First-principles data

At the r2SCAN meta-GGA level, a Ga atom (neighbours O at 1.82, 1.86 and 1.94 Å; H at 1.62 Å; nearest metal Ga at 2.94 Å; 1.62 Å from the defect) at interstitial H (charge -1; as H on metal; nearest metals Ga at 1.6 Å, Zn at 1.8 Å, Ga at 3.0 Å, Zn at 3.2 Å and Ga at 3.3 Å) in low-density a-InGaZnO4 model with ρ = 5.24 g·cm⁻³ (remark: not checked against measurements; a learned potential made the glass; usually not the lowest form at this charge; without the cell's charged background, about 0.2 eV higher per unit of positive charge; with the core hole its sign may differ) shows an initial-state Ga 1s core-level binding energy shift relative to the Ga average in the defect-free film of 0.13 eV and a Ga 1s binding energy shift in the initial-state approximation, relative to the same atom without the defect of 0.21 eV.